Calculations on FeAu2In (Pmmm) (+3% uniaxial strain along [100]) with GGA-PBEsol yield a DOS within ~0.4 eV of E_F of 0.751 states/eV per atom, a largest on-site spin moment of 2.682 μB, an E_strain of 3.938 meV atom⁻¹ and an applied uniaxial stress (σ > 0 for tension) of 2.470 GPa. With HSE06, we obtain for FePdSe4 (P-1) a DOS within ~0.4 eV of E_F of 0.411 states/eV per atom. Calculations on monoclinic CdSn2Te3 (C2/c, No. 15) with BEEF-vdW yield a DOS within ~0.4 eV of E_F of 0.182 states/eV per atom. Calculations on ZrMo6P4 (P-6m2) (on the lattice of ZrFe6P4) with WC yield a DOS within ~0.4 eV of E_F of 0.667 states/eV per atom. Calculations on monoclinic Ni3PdTi2HfAs4 (Pm, No. 6) with HSE03 yield a DOS within ~0.4 eV of E_F of 0.228 states/eV per atom. With HSEsol+SOC, we obtain for orthorhombic ReWMoNbSe8 (Pmm2, No. 25) a DOS within ~0.4 eV of E_F of 0.281 states/eV per atom. Calculations on LuSe5 (Cmcm) (+3% biaxial strain in the (010) plane) with rev-vdW-DF2 yield a DOS within ~0.4 eV of E_F of 0.566 states/eV per atom, an E_strain of 11.90 meV atom⁻¹ and an average in-plane stress (tensile positive) of 2.115 GPa. Calculations on monoclinic Ni2Pd2TiHf2Sb4 (Pm, No. 6) (pressure: 4 GPa) with r2SCAN-L yield a DOS within ~0.4 eV of E_F of 0.384 states/eV per atom. Calculations on orthorhombic NbHf3O8 (Cmmm, No. 65) (+4.5% uniaxial strain parallel to [010]) with optB88-vdW yield a DOS within ~0.4 eV of E_F of 0.400 states/eV per atom. With LDA, we obtain for tetragonal Al2InCr (I4/mmm, No. 139) a DOS within ~0.4 eV of E_F of 0.404 states/eV per atom and a largest on-site spin moment of 2.206 μB. Calculations on orthorhombic Au2La (Cmmm, No. 65) with rev-vdW-DF2 yield a DOS within ~0.4 eV of E_F of 0.723 states/eV per atom. Calculations on orthorhombic In3Cr2Hf3 (Immm, No. 71) (collinear AFM, moments changing sign from one (001) plane to the next) with r²SCAN yield a DOS within ~0.4 eV of E_F of 0.695 states/eV per atom and a largest on-site spin moment of 2.596 μB. With r2SCAN+SOC, we obtain for Cu3AgPb2Te6 (P1) (+3% uniaxial strain along [001]) a DOS within ~0.4 eV of E_F of 0.489 states/eV per atom. With LDA, we obtain for cubic PbPtSr (P2_13, No. 198) (biaxial ε_∥ = +3%, (001) plane) a DOS within ~0.4 eV of E_F of 0.514 states/eV per atom. Calculations on orthorhombic PtZrGe (Pnma, No. 62) (biaxial ε_∥ = -1%, (001) plane) with AM05 yield a DOS within ~0.4 eV of E_F of 0.287 states/eV per atom. Calculations on C12Br8N4S2 (C2/m) with LDA yield a DOS within ~0.4 eV of E_F of 0.260 states/eV per atom. Calculations on Pd6Au5Ag (P2/m) with rev-vdW-DF2 (remark: doubtful: the average over energy may be far from the value at the Fermi level itself, and can even change the other way) yield a DOS within ~0.4 eV of E_F of 0.824 states/eV per atom. Calculations on tetragonal Mn6C2O (P4_2/mnm, No. 136) with HSE06 (remark: doubtful: the cell isn't fully relaxed) yield a DOS within ~0.4 eV of E_F of 0.363 states/eV per atom, a near-E_F spin polarization of -18.82 % and a largest on-site spin moment of 3.977 μB. Calculations on orthorhombic MnScSi (Pnma, No. 62) (at the lattice parameters of ScMnGe) with MVS yield a DOS within ~0.4 eV of E_F of 0.662 states/eV per atom and a largest on-site spin moment of 3.432 μB. Calculations on orthorhombic Cu4CaSbAs (Cmmm, No. 65) with WC yield a DOS within ~0.4 eV of E_F of 0.247 states/eV per atom. Calculations on cubic CmPd3 (Pm-3m, No. 221) (+3% uniaxial strain parallel to [110]) with GGA-PBEsol yield a DOS within ~0.4 eV of E_F of 0.590 states/eV per atom, a largest on-site spin moment of 6.611 μB, an E_strain of 6.718 meV atom⁻¹ and an applied uniaxial stress (σ > 0 for tension) of 4.030 GPa. With BLYP, we obtain for rhombohedral ZrScP2 (R-3m, No. 166) a DOS within ~0.4 eV of E_F of 0.379 states/eV per atom. Calculations on Ag7AuIn2Sb (Cm) with r²SCAN yield a DOS within ~0.4 eV of E_F of 0.286 states/eV per atom. Calculations on tetragonal Np2Te5 (P4_2/nmc, No. 137) (ε = +1.5% along [110], all other strain components zero) with r²SCAN yield a DOS within ~0.4 eV of E_F of 0.905 states/eV per atom, a near-E_F spin polarization of 50.90 %, a largest on-site spin moment of 3.674 μB, an E_strain of 1.720 meV atom⁻¹ and an applied uniaxial stress (σ > 0 for tension) of 1.133 GPa.